Simulation summary

Within HSE06@PBE, Ga3AlAs3Sb in Cm (+1.6% uniaxial strain along [001]) is found to have a computed minimum vertical band gap of 0.919 eV.